Relaxed structures from a DFT study of interstitial B at the Si core of the basal 90° Shockley partial in SiC (P63mc)

They can include metastable forms and reference structures, such as a clean host or a free molecule. Learned potentials proposed many of the starting structures, and made any amorphous part.

The defect in the dipole's cell (BC448Si448, charge +1), relaxed in r2SCAN:
897
Lattice="19.5304 -20.1947 -1.4829 17.7455 20.1947 1.5496 0 0 12.3107" pbc="T T T"
C 7.014 -2.979 -0.083
Si 5.337 -2.253 -0.1
C 19.104 -17.971 -0.018
Si 20.905 -17.345 -0.025
C 20.984 -15.451 -0.003
C 15.683 -15.43 0.007
Si 17.461 -14.803 0.005
Si 22.778 -14.827 -0.001
C 17.497 -12.911 0.021
C 22.815 -12.921 0.022
Si 15.735 -12.278 0.024
Si 21.042 -12.287 0.023
Si 26.389 -12.315 0.043
C 10.429 -10.419 0.03
C 15.735 -10.399 0.038
C 21.052 -10.391 0.038
C 26.399 -10.395 0.046
Si 13.963 -9.78 0.039
Si 19.272 -9.761 0.041
Si 24.618 -9.749 0.043
C 8.649 -7.952 0.007
C 29.973 -7.824 0.047
Si 10.421 -7.356 0.04
C 31.814 -5.317 0.032
Si 6.937 -4.852 -0.031
Si 28.166 -4.593 0.018
C 33.736 -2.81 0.008
C 28.146 -2.624 -0.019
Si 31.97 -2.147 -0.004
C 13.941 -7.902 0.053
C 19.25 -7.864 0.056
C 24.613 -7.832 0.053
Si 15.696 -7.259 0.06
Si 21.02 -7.231 0.057
Si 26.395 -7.184 0.052
C 10.413 -5.508 0.062
C 15.645 -5.376 0.08
C 20.966 -5.339 0.071
C 26.376 -5.262 0.057
Si 12.139 -4.819 0.083
Si 17.391 -4.727 0.08
Si 22.734 -4.694 0.071
C 12.085 -2.934 0.128
C 17.278 -2.834 0.098
C 22.614 -2.799 0.086
Si 15.48 -2.219 0.114
Si 20.783 -2.185 0.09
Si 26.185 -2.087 0.07
C 15.254 -0.334 0.14
C 20.554 -0.302 0.1
C 25.698 -0.245 0.128
Si 18.754 0.324 0.105
Si 23.956 0.368 0.102
Si 10.322 -2.408 0.155
Si 13.426 0.279 0.191
C 9.898 -0.574 0.45
C 8.311 -0.558 1.101
C 29.635 -0.254 1.207
Si 7.893 -2.391 1.442
C 2.936 -0.318 1.421
Si 4.764 0.293 1.37
C 4.94 2.184 1.434
Si 6.78 2.768 1.439
Si 18.25 -17.332 1.524
C 23.658 -15.47 1.534
C 18.328 -15.442 1.54
Si 14.833 -14.778 1.549
Si 20.112 -14.812 1.539
Si 7.768 -7.349 1.539
C 7.781 -5.495 1.522
C 4.441 -2.875 1.451
C 31.002 -2.757 1.549
Si 2.719 -2.214 1.457
Si 34.677 -2.188 1.54
Si 29.191 -2.133 1.48
C 34.885 -0.293 1.515
Si 36.692 0.333 1.518
Si 31.397 0.386 1.5
C 31.56 2.27 1.549
Si 33.353 2.878 1.543
C 6.821 4.677 1.494
C 12.206 9.778 1.548
Si 10.43 10.436 1.54
Si 15.777 10.406 1.55
C 15.802 12.309 1.532
C 21.101 12.284 1.535
Si 17.587 12.93 1.529
Si 22.873 12.888 1.536
Si 12.244 12.971 1.528
C 17.648 14.824 1.511
C 22.911 14.763 1.513
Si 14.104 15.484 1.51
Si 19.44 15.451 1.505
C 19.56 17.349 1.476
Si 17.818 17.995 1.481
C 14.855 -12.897 1.562
C 20.151 -12.913 1.558
C 25.488 -12.944 1.575
Si 13.09 -12.272 1.563
Si 18.383 -12.283 1.561
Si 23.713 -12.295 1.566
C 13.087 -10.408 1.574
C 18.388 -10.395 1.577
C 23.725 -10.388 1.579
Si 11.313 -9.806 1.571
Si 16.613 -9.766 1.58
Si 21.942 -9.755 1.58
Si 27.291 -9.749 1.588
C 11.302 -7.946 1.579
C 16.588 -7.876 1.596
C 21.928 -7.85 1.594
C 27.296 -7.817 1.59
Si 13.054 -7.298 1.594
Si 18.351 -7.243 1.598
Si 23.705 -7.21 1.594
Si 29.079 -7.175 1.584
C 13.019 -5.425 1.617
C 18.295 -5.355 1.615
C 23.664 -5.308 1.607
C 29.09 -5.229 1.57
Si 9.544 -4.917 1.602
Si 14.752 -4.752 1.623
Si 20.052 -4.713 1.615
Si 30.928 -4.67 1.568
Si 25.442 -4.648 1.605
C 19.933 -2.819 1.631
C 25.344 -2.745 1.624
Si 18.122 -2.201 1.638
Si 23.469 -2.154 1.628
Si 21.385 0.34 1.642
Si 26.471 0.473 1.627
C 10.509 2.085 1.646
C 15.933 2.202 1.64
C 21.234 2.231 1.622
C 26.425 2.348 1.612
Si 12.302 2.769 1.642
Si 17.694 2.838 1.626
Si 22.967 2.883 1.615
Si 28.162 2.966 1.568
C 12.236 4.672 1.599
C 17.611 4.727 1.601
C 22.913 4.764 1.597
C 28.178 4.828 1.572
Si 8.627 5.287 1.559
Si 14.018 5.331 1.597
Si 19.374 5.367 1.596
Si 24.654 5.436 1.589
Si 29.944 5.437 1.564
C 8.636 7.22 1.552
C 13.991 7.239 1.574
C 19.337 7.259 1.578
C 24.639 7.302 1.578
C 29.95 7.308 1.574
Si 12.203 7.863 1.566
Si 17.556 7.88 1.574
Si 22.865 7.897 1.576
Si 28.179 7.92 1.575
C 17.55 9.771 1.555
C 22.856 9.767 1.562
Si 21.088 10.398 1.555
Si 26.397 10.381 1.569
C 9.559 -3.087 1.665
C 14.652 -2.86 1.652
Si 12.867 -2.26 1.676
C 17.916 -0.315 1.651
C 23.171 -0.278 1.654
Si 16.101 0.309 1.67
C 12.577 -0.378 1.757
B 28.33 -0.015 1.859
Si 10.705 0.186 1.889
Si 7.495 0.207 2.748
C 5.623 -0.359 2.88
Si 6.937 -4.852 3.046
C 7.014 -2.979 2.994
Si 5.337 -2.253 2.977
C 32.251 -0.268 3.032
Si 2.08 0.321 2.969
C 7.686 2.106 2.968
C 2.244 2.213 2.991
Si 4.059 2.827 2.981
Si 5.931 5.333 3.034
C 14.98 14.84 3.05
C 20.292 14.807 3.048
Si 22.074 15.423 3.043
Si 16.784 15.464 3.046
C 16.9 17.362 3.024
C 19.108 -17.97 3.059
Si 20.907 -17.345 3.053
C 20.985 -15.451 3.074
C 15.692 -15.424 3.085
Si 17.467 -14.799 3.083
Si 22.779 -14.826 3.077
C 17.499 -12.908 3.099
C 22.815 -12.92 3.1
Si 15.736 -12.276 3.102
Si 21.043 -12.286 3.1
Si 26.389 -12.315 3.12
C 10.428 -10.414 3.107
C 15.735 -10.398 3.116
C 21.052 -10.39 3.116
C 26.399 -10.395 3.124
Si 13.962 -9.779 3.116
Si 19.272 -9.76 3.119
Si 24.619 -9.747 3.121
C 8.648 -7.951 3.085
C 13.941 -7.901 3.131
C 19.251 -7.863 3.134
C 24.617 -7.827 3.131
C 29.974 -7.825 3.123
Si 10.42 -7.356 3.117
Si 15.696 -7.259 3.137
Si 21.022 -7.23 3.135
Si 26.4 -7.178 3.132
C 10.413 -5.508 3.139
C 20.969 -5.337 3.15
C 31.818 -5.321 3.107
C 26.386 -5.249 3.138
Si 28.181 -4.584 3.114
C 33.744 -2.815 3.084
C 28.184 -2.575 3.097
Si 31.981 -2.156 3.082
Si 34.056 0.346 3.052
C 34.206 2.237 3.076
Si 9.545 2.692 3.137
Si 30.766 2.942 3.106
Si 25.551 2.976 3.142
C 9.527 4.627 3.116
C 14.933 4.71 3.141
C 20.271 4.739 3.139
C 25.54 4.833 3.124
C 30.809 4.811 3.105
Si 11.319 5.296 3.129
Si 16.706 5.354 3.136
Si 22.024 5.386 3.135
Si 27.296 5.466 3.106
C 11.31 7.221 3.107
C 16.67 7.252 3.115
C 21.994 7.269 3.118
C 27.293 7.324 3.111
Si 9.53 7.864 3.091
Si 14.883 7.872 3.11
Si 20.217 7.885 3.114
Si 25.517 7.915 3.114
C 9.537 9.789 3.079
C 14.882 9.772 3.091
C 20.207 9.768 3.096
C 25.511 9.773 3.108
Si 13.106 10.414 3.084
Si 18.438 10.404 3.091
Si 23.737 10.387 3.099
C 13.129 12.327 3.069
C 18.459 12.299 3.071
C 23.74 12.259 3.08
Si 14.923 12.942 3.067
Si 20.236 12.918 3.07
C 15.644 -5.376 3.158
Si 12.139 -4.819 3.16
Si 17.391 -4.728 3.158
Si 22.737 -4.691 3.152
C 12.084 -2.934 3.205
C 17.276 -2.835 3.177
C 22.622 -2.795 3.172
Si 10.321 -2.408 3.232
Si 15.479 -2.219 3.192
Si 20.789 -2.186 3.173
Si 26.209 -2.065 3.161
C 15.252 -0.334 3.219
C 20.571 -0.302 3.191
C 25.782 -0.209 3.217
Si 18.762 0.324 3.189
Si 24.002 0.377 3.188
C 13.243 2.171 3.193
C 18.599 2.216 3.168
C 23.85 2.266 3.155
C 28.993 2.428 3.166
Si 15.015 2.818 3.175
Si 20.347 2.854 3.16
Si 13.425 0.278 3.269
C 9.897 -0.574 3.528
Si 28.668 0.667 3.596
C 8.311 -0.558 4.179
Si 4.764 0.293 4.447
C 4.441 -2.875 4.528
Si 7.892 -2.391 4.52
Si 2.719 -2.214 4.534
C 2.936 -0.318 4.498
C 4.94 2.184 4.511
Si 6.78 2.768 4.517
C 18.014 19.891 4.536
Si 18.258 -17.331 4.604
C 23.658 -15.47 4.612
C 18.332 -15.44 4.618
Si 14.836 -14.775 4.626
Si 20.115 -14.81 4.618
C 14.855 -12.896 4.639
C 20.152 -12.912 4.636
Si 13.091 -12.267 4.643
Si 18.384 -12.282 4.64
Si 23.713 -12.294 4.644
Si 11.312 -9.804 4.65
Si 7.767 -7.349 4.617
C 7.781 -5.494 4.6
Si 30.94 -4.674 4.647
C 31.028 -2.774 4.629
Si 34.684 -2.189 4.619
Si 29.251 -2.081 4.63
C 34.895 -0.294 4.595
Si 36.698 0.333 4.596
Si 31.52 0.384 4.596
C 31.602 2.272 4.63
Si 33.378 2.887 4.623
C 6.821 4.677 4.571
Si 8.627 5.287 4.636
Si 29.947 5.462 4.643
C 8.636 7.22 4.63
Si 12.203 7.863 4.643
C 12.207 9.778 4.625
C 17.55 9.771 4.633
C 22.856 9.768 4.64
Si 10.43 10.436 4.617
Si 15.777 10.406 4.627
Si 21.088 10.398 4.632
Si 26.396 10.383 4.646
C 15.802 12.309 4.608
C 21.101 12.284 4.612
Si 17.587 12.93 4.606
Si 22.872 12.889 4.614
Si 12.246 12.968 4.604
C 17.648 14.823 4.587
C 22.911 14.764 4.591
Si 14.108 15.48 4.586
Si 19.44 15.451 4.582
C 19.56 17.349 4.553
Si 17.819 17.994 4.557
C 25.489 -12.944 4.652
C 13.087 -10.404 4.653
C 18.388 -10.394 4.655
C 23.726 -10.387 4.657
Si 16.613 -9.765 4.658
Si 21.943 -9.754 4.658
Si 27.292 -9.748 4.666
C 11.302 -7.945 4.657
C 16.588 -7.876 4.673
C 21.93 -7.848 4.671
C 27.298 -7.817 4.668
Si 13.053 -7.298 4.672
Si 18.351 -7.243 4.676
Si 23.708 -7.208 4.673
Si 29.083 -7.177 4.661
C 13.019 -5.425 4.695
C 18.295 -5.355 4.692
C 23.67 -5.305 4.685
C 29.101 -5.236 4.651
Si 9.543 -4.917 4.68
Si 14.751 -4.753 4.701
Si 20.052 -4.714 4.692
Si 25.45 -4.641 4.686
C 9.559 -3.087 4.743
C 14.65 -2.86 4.729
C 19.932 -2.821 4.708
C 25.366 -2.732 4.71
Si 18.122 -2.202 4.716
Si 23.491 -2.154 4.712
C 17.915 -0.317 4.729
C 23.241 -0.272 4.749
C 29.792 -0.24 4.656
Si 16.101 0.309 4.747
Si 21.419 0.343 4.729
Si 26.593 0.602 4.722
C 10.509 2.085 4.723
C 15.934 2.202 4.717
C 21.246 2.232 4.702
C 26.397 2.444 4.701
Si 12.301 2.769 4.719
Si 17.695 2.838 4.704
Si 22.978 2.884 4.696
Si 28.13 3.086 4.675
C 12.235 4.673 4.677
C 17.611 4.727 4.679
C 22.918 4.764 4.677
C 28.169 4.906 4.663
Si 14.018 5.331 4.674
Si 19.374 5.367 4.674
Si 24.659 5.436 4.669
C 13.991 7.24 4.652
C 19.338 7.259 4.655
C 24.642 7.303 4.656
C 29.954 7.324 4.652
Si 17.556 7.88 4.651
Si 22.866 7.897 4.654
Si 28.177 7.926 4.653
Si 12.867 -2.26 4.753
C 12.575 -0.378 4.835
Si 10.704 0.186 4.967
Si 7.495 0.207 5.826
C 5.622 -0.359 5.958
Si 2.082 0.321 6.047
C 7.686 2.106 6.046
C 19.112 -17.97 6.14
Si 20.909 -17.344 6.132
Si 6.937 -4.852 6.124
C 7.014 -2.979 6.072
Si 5.337 -2.253 6.055
C 32.307 -0.271 6.137
Si 34.085 0.346 6.148
Si 29.033 0.57 6.084
C 2.245 2.214 6.069
Si 4.06 2.827 6.059
Si 5.932 5.333 6.112
C 13.129 12.327 6.147
C 18.459 12.299 6.149
Si 14.924 12.941 6.145
Si 20.236 12.919 6.147
C 14.981 14.838 6.128
C 20.292 14.807 6.125
Si 22.074 15.423 6.121
Si 16.786 15.462 6.124
C 16.905 17.361 6.102
C 20.986 -15.45 6.153
C 15.691 -15.425 6.161
Si 17.467 -14.8 6.16
Si 22.779 -14.826 6.155
C 17.499 -12.908 6.176
C 22.815 -12.92 6.178
Si 15.737 -12.275 6.18
Si 21.043 -12.285 6.178
Si 26.389 -12.315 6.198
C 10.428 -10.411 6.188
C 15.735 -10.398 6.193
C 21.052 -10.39 6.193
C 26.4 -10.395 6.201
Si 13.962 -9.778 6.195
Si 19.272 -9.76 6.196
Si 24.62 -9.748 6.199
C 8.648 -7.95 6.163
C 13.941 -7.901 6.209
C 19.251 -7.863 6.211
C 24.618 -7.828 6.209
C 29.976 -7.826 6.202
Si 10.42 -7.356 6.196
Si 15.695 -7.259 6.215
Si 21.022 -7.23 6.213
Si 26.401 -7.179 6.209
C 10.413 -5.508 6.217
C 15.644 -5.376 6.235
C 20.969 -5.338 6.227
C 26.391 -5.254 6.215
C 31.822 -5.323 6.189
Si 12.139 -4.819 6.238
Si 17.39 -4.728 6.235
Si 22.737 -4.692 6.227
Si 28.19 -4.589 6.191
C 22.623 -2.797 6.243
C 33.756 -2.82 6.166
C 28.198 -2.615 6.168
Si 20.79 -2.188 6.246
Si 31.999 -2.16 6.163
Si 26.271 -2.074 6.239
C 18.602 2.216 6.244
C 34.22 2.239 6.157
C 23.864 2.27 6.244
C 28.988 2.398 6.183
Si 9.544 2.692 6.215
Si 20.35 2.854 6.237
Si 25.552 2.995 6.247
Si 30.783 2.952 6.169
C 9.527 4.627 6.193
C 14.933 4.71 6.218
C 20.272 4.739 6.216
C 25.539 4.849 6.218
C 30.807 4.816 6.177
Si 11.319 5.296 6.206
Si 16.706 5.354 6.213
Si 22.025 5.386 6.213
Si 27.287 5.495 6.201
C 11.31 7.221 6.184
C 16.67 7.252 6.192
C 21.994 7.27 6.195
C 27.29 7.344 6.196
Si 9.531 7.864 6.169
Si 14.883 7.872 6.188
Si 20.217 7.886 6.191
Si 25.513 7.922 6.195
C 9.537 9.789 6.157
C 14.882 9.772 6.169
C 20.207 9.768 6.174
C 25.508 9.778 6.186
Si 13.106 10.414 6.162
Si 18.438 10.404 6.168
Si 23.735 10.39 6.176
C 23.739 12.261 6.158
C 12.084 -2.934 6.283
C 17.274 -2.836 6.253
Si 10.321 -2.407 6.31
Si 15.478 -2.219 6.269
C 15.25 -0.334 6.295
C 20.577 -0.304 6.259
C 26.002 -0.184 6.332
Si 13.424 0.278 6.346
Si 18.765 0.324 6.262
Si 24.092 0.394 6.283
C 13.242 2.171 6.27
Si 15.015 2.818 6.251
C 9.897 -0.574 6.606
C 8.311 -0.558 7.256
Si 4.764 0.293 7.526
C 4.441 -2.875 7.607
Si 7.892 -2.391 7.598
Si 2.719 -2.214 7.613
C 2.936 -0.318 7.577
C 29.667 -0.211 7.589
C 4.94 2.184 7.59
Si 6.78 2.768 7.595
C 6.821 4.677 7.649
C 19.561 17.348 7.631
Si 17.82 17.994 7.637
C 18.016 19.891 7.617
Si 18.252 -17.332 7.681
C 23.658 -15.47 7.69
C 18.329 -15.441 7.696
Si 14.834 -14.775 7.703
Si 20.113 -14.811 7.695
C 14.856 -12.895 7.716
C 20.151 -12.913 7.714
C 25.489 -12.944 7.73
Si 13.091 -12.271 7.721
Si 18.384 -12.283 7.718
Si 23.713 -12.295 7.721
C 13.087 -10.407 7.731
C 18.388 -10.394 7.732
C 23.726 -10.388 7.734
Si 11.313 -9.805 7.729
Si 16.613 -9.766 7.736
Si 21.943 -9.754 7.735
Si 27.292 -9.749 7.743
C 11.302 -7.945 7.736
C 21.929 -7.849 7.749
C 27.298 -7.819 7.746
Si 7.767 -7.349 7.695
Si 13.054 -7.298 7.75
Si 23.708 -7.209 7.75
Si 29.083 -7.178 7.741
C 7.781 -5.494 7.678
C 29.1 -5.241 7.73
Si 30.935 -4.669 7.725
C 31.015 -2.765 7.705
Si 34.688 -2.189 7.701
Si 29.226 -2.076 7.687
C 34.91 -0.295 7.686
Si 36.705 0.333 7.681
Si 31.472 0.385 7.65
C 31.593 2.274 7.695
Si 33.374 2.885 7.697
Si 28.151 3.043 7.738
C 28.173 4.881 7.722
Si 8.627 5.287 7.714
Si 29.945 5.459 7.721
C 8.636 7.22 7.707
C 13.991 7.24 7.729
C 19.338 7.259 7.732
C 24.638 7.309 7.737
C 29.952 7.323 7.729
Si 12.204 7.863 7.721
Si 17.556 7.88 7.729
Si 22.864 7.9 7.733
Si 28.178 7.931 7.734
C 12.207 9.778 7.703
C 17.55 9.771 7.71
C 22.854 9.77 7.717
Si 10.431 10.435 7.695
Si 15.777 10.406 7.705
Si 21.087 10.399 7.71
Si 26.396 10.384 7.725
C 15.802 12.308 7.687
C 21.1 12.285 7.69
Si 17.587 12.93 7.685
Si 22.872 12.889 7.692
Si 12.247 12.968 7.685
C 17.649 14.823 7.666
C 22.91 14.764 7.669
Si 14.112 15.477 7.666
Si 19.44 15.451 7.66
C 16.587 -7.877 7.751
Si 18.351 -7.244 7.753
C 13.019 -5.425 7.773
C 18.294 -5.356 7.769
C 23.669 -5.306 7.76
Si 9.543 -4.917 7.758
Si 14.751 -4.753 7.779
Si 20.051 -4.715 7.768
Si 25.449 -4.642 7.757
C 9.559 -3.087 7.821
C 14.65 -2.86 7.807
C 19.931 -2.822 7.781
C 25.365 -2.733 7.767
Si 12.867 -2.26 7.831
Si 18.12 -2.202 7.79
Si 23.493 -2.157 7.778
C 17.913 -0.317 7.8
C 23.251 -0.275 7.799
Si 16.1 0.309 7.822
Si 21.423 0.342 7.789
C 10.509 2.085 7.801
C 15.934 2.202 7.793
C 21.244 2.231 7.777
C 26.421 2.405 7.785
Si 12.301 2.769 7.797
Si 17.694 2.839 7.779
Si 22.976 2.882 7.78
C 12.235 4.672 7.754
C 17.611 4.727 7.755
C 22.916 4.764 7.755
Si 14.018 5.331 7.752
Si 19.374 5.367 7.751
Si 24.653 5.444 7.753
C 12.575 -0.378 7.912
Si 10.704 0.186 8.044
Si 26.648 0.567 7.995
Si 7.495 0.207 8.904
C 5.623 -0.359 9.036
Si 28.826 0.564 9.028
C 7.014 -2.979 9.15
Si 5.337 -2.253 9.133
Si 2.083 0.321 9.128
C 7.686 2.106 9.124
C 2.245 2.213 9.149
Si 4.06 2.827 9.138
C 19.104 -17.97 9.218
Si 20.905 -17.345 9.21
C 20.984 -15.451 9.23
C 15.687 -15.428 9.238
Si 17.463 -14.802 9.238
Si 22.778 -14.827 9.233
C 8.649 -7.952 9.24
Si 6.937 -4.852 9.202
C 33.746 -2.815 9.242
C 28.17 -2.607 9.234
Si 31.982 -2.158 9.237
C 32.261 -0.27 9.194
Si 34.059 0.348 9.215
C 34.211 2.238 9.233
C 29.008 2.405 9.238
Si 30.769 2.948 9.239
Si 5.932 5.333 9.19
Si 9.531 7.864 9.247
C 9.537 9.788 9.234
C 14.883 9.772 9.247
Si 13.106 10.413 9.241
Si 18.438 10.404 9.246
C 13.129 12.326 9.226
C 18.459 12.299 9.227
C 23.74 12.26 9.236
Si 14.924 12.94 9.224
Si 20.236 12.919 9.225
C 14.983 14.837 9.208
C 20.292 14.807 9.204
Si 22.074 15.423 9.199
Si 16.787 15.462 9.203
C 16.908 17.36 9.182
C 17.498 -12.909 9.254
C 22.815 -12.921 9.255
Si 15.736 -12.277 9.258
Si 21.042 -12.286 9.256
Si 26.389 -12.315 9.276
C 10.428 -10.418 9.265
C 15.735 -10.399 9.272
C 21.052 -10.391 9.271
C 26.399 -10.396 9.279
Si 13.962 -9.78 9.273
Si 19.272 -9.761 9.274
Si 24.619 -9.749 9.276
C 13.941 -7.902 9.287
C 19.25 -7.864 9.289
C 24.616 -7.83 9.286
C 29.976 -7.828 9.28
Si 10.421 -7.356 9.274
Si 15.696 -7.259 9.293
Si 21.021 -7.231 9.29
Si 26.399 -7.181 9.285
C 10.413 -5.508 9.295
C 15.644 -5.376 9.313
C 20.967 -5.339 9.303
C 26.383 -5.257 9.29
C 31.818 -5.32 9.267
Si 12.139 -4.819 9.316
Si 17.391 -4.728 9.312
Si 22.735 -4.694 9.301
Si 28.179 -4.585 9.263
C 17.275 -2.836 9.33
C 22.618 -2.799 9.311
Si 15.479 -2.219 9.346
Si 20.787 -2.187 9.318
Si 26.218 -2.079 9.321
C 20.567 -0.303 9.32
Si 18.76 0.324 9.331
C 13.242 2.171 9.348
C 18.598 2.216 9.32
C 23.855 2.263 9.321
Si 9.545 2.692 9.292
Si 15.015 2.818 9.329
Si 20.346 2.854 9.312
Si 25.552 2.982 9.318
C 9.527 4.627 9.271
C 14.933 4.71 9.296
C 20.27 4.739 9.293
C 25.538 4.839 9.291
C 30.811 4.817 9.251
Si 11.319 5.296 9.284
Si 16.706 5.354 9.29
Si 22.022 5.387 9.29
Si 27.293 5.474 9.271
C 11.31 7.22 9.262
C 16.67 7.252 9.27
C 21.993 7.27 9.273
C 27.292 7.33 9.271
Si 14.884 7.872 9.265
Si 20.216 7.886 9.269
Si 25.516 7.918 9.274
C 20.207 9.769 9.252
C 25.51 9.776 9.265
Si 23.736 10.389 9.254
C 12.085 -2.934 9.361
Si 10.321 -2.407 9.388
C 15.251 -0.334 9.372
C 25.816 -0.226 9.442
Si 13.424 0.278 9.423
Si 24.026 0.372 9.369
C 9.898 -0.574 9.683
C 8.311 -0.558 10.334
C 29.622 -0.204 10.548
Si 4.765 0.293 10.604
C 4.442 -2.876 10.684
Si 7.893 -2.391 10.675
Si 2.72 -2.214 10.691
Si 29.207 -2.059 10.737
C 2.938 -0.318 10.656
Si 31.413 0.384 10.707
C 4.941 2.184 10.668
Si 6.78 2.768 10.673
C 6.821 4.677 10.727
C 17.649 14.823 10.745
C 22.911 14.764 10.747
Si 14.107 15.48 10.744
Si 19.44 15.451 10.738
C 19.561 17.348 10.71
Si 17.821 17.994 10.716
C 18.018 19.891 10.7
Si 18.244 -17.333 10.759
C 23.658 -15.471 10.767
C 18.326 -15.443 10.774
Si 14.829 -14.782 10.78
Si 20.111 -14.812 10.773
C 14.854 -12.9 10.794
C 20.15 -12.914 10.791
C 25.488 -12.945 10.808
Si 13.089 -12.276 10.798
Si 18.383 -12.284 10.795
Si 23.713 -12.295 10.799
C 13.087 -10.41 10.809
C 18.388 -10.395 10.81
C 23.725 -10.389 10.812
Si 11.313 -9.807 10.806
Si 16.613 -9.766 10.813
Si 21.941 -9.756 10.813
Si 27.291 -9.749 10.821
C 11.302 -7.947 10.813
C 16.588 -7.876 10.829
C 21.926 -7.852 10.826
C 27.296 -7.819 10.823
Si 7.768 -7.35 10.773
Si 13.054 -7.298 10.827
Si 18.351 -7.243 10.831
Si 23.703 -7.213 10.827
Si 29.081 -7.178 10.816
C 7.781 -5.495 10.755
C 18.294 -5.355 10.847
C 23.66 -5.313 10.837
C 29.094 -5.242 10.803
Si 9.544 -4.917 10.835
Si 20.052 -4.714 10.846
Si 25.437 -4.655 10.833
Si 30.927 -4.665 10.801
C 25.334 -2.759 10.845
C 31 -2.76 10.78
Si 34.678 -2.188 10.777
C 34.885 -0.293 10.759
Si 36.692 0.333 10.756
C 31.584 2.27 10.767
C 26.417 2.389 10.848
Si 33.361 2.881 10.773
Si 28.155 3.022 10.791
C 12.236 4.672 10.832
C 17.61 4.727 10.833
C 22.913 4.765 10.832
C 28.174 4.865 10.798
Si 8.627 5.287 10.792
Si 14.019 5.331 10.83
Si 19.373 5.367 10.828
Si 24.656 5.434 10.829
Si 29.945 5.449 10.796
C 8.636 7.22 10.785
C 13.991 7.239 10.807
C 19.337 7.259 10.81
C 24.64 7.302 10.815
C 29.952 7.316 10.806
Si 12.204 7.863 10.799
Si 17.556 7.88 10.806
Si 22.865 7.897 10.81
Si 28.178 7.92 10.811
C 12.207 9.777 10.781
C 17.55 9.771 10.788
C 22.856 9.767 10.795
Si 10.431 10.435 10.773
Si 15.777 10.406 10.783
Si 21.088 10.398 10.788
Si 26.397 10.382 10.802
C 15.802 12.308 10.766
C 21.101 12.284 10.768
Si 17.587 12.93 10.763
Si 22.873 12.888 10.77
Si 12.245 12.97 10.762
C 13.019 -5.425 10.851
Si 14.752 -4.752 10.856
C 9.559 -3.087 10.898
C 14.652 -2.86 10.885
C 19.933 -2.82 10.859
Si 12.867 -2.26 10.909
Si 18.122 -2.201 10.868
Si 23.467 -2.158 10.854
C 17.915 -0.316 10.877
C 23.162 -0.283 10.872
Si 16.101 0.309 10.899
Si 21.383 0.339 10.865
C 10.509 2.085 10.879
C 15.933 2.202 10.871
C 21.234 2.231 10.854
Si 12.302 2.769 10.875
Si 17.693 2.838 10.857
Si 22.968 2.883 10.852
C 12.577 -0.378 10.99
Si 26.568 0.534 11.019
Si 10.705 0.186 11.122
Si 7.495 0.207 11.982
Si 28.791 0.521 12.007
C 5.624 -0.359 12.113
Si 2.08 0.321 12.203
C 7.686 2.106 12.201
C 2.243 2.213 12.225
Si 4.059 2.827 12.215
C 32.223 -0.258 12.271
Si 34.034 0.348 12.291
C 34.198 2.237 12.312
C 28.997 2.36 12.306
Si 30.755 2.93 12.31
C 9.528 4.627 12.349
C 30.805 4.803 12.33
Si 5.931 5.333 12.267
Si 27.299 5.454 12.349
C 11.31 7.22 12.34
C 16.67 7.252 12.348
C 27.294 7.316 12.35
Si 9.531 7.864 12.324
Si 14.883 7.872 12.343
Si 20.216 7.885 12.347
C 9.537 9.789 12.312
C 14.882 9.772 12.325
C 20.207 9.768 12.33
C 25.512 9.772 12.341
Si 13.106 10.414 12.318
Si 18.438 10.404 12.324
Si 23.738 10.387 12.332
C 13.128 12.328 12.304
C 18.459 12.299 12.305
C 23.741 12.259 12.313
Si 14.923 12.942 12.301
Si 20.236 12.918 12.303
C 14.98 14.84 12.286
C 20.293 14.807 12.282
Si 22.074 15.422 12.277
Si 16.784 15.464 12.28
C 16.901 17.362 12.259
C 13.243 2.171 12.426
C 18.595 2.216 12.399
C 23.847 2.263 12.392
Si 9.545 2.692 12.37
Si 15.015 2.818 12.407
Si 20.342 2.854 12.391
Si 25.556 2.965 12.384
C 14.933 4.71 12.374
C 20.269 4.739 12.371
C 25.54 4.825 12.369
Si 11.32 5.296 12.362
Si 16.706 5.354 12.369
Si 22.021 5.386 12.367
C 21.992 7.27 12.351
Si 25.519 7.913 12.35
C 18.014 19.891 13.773
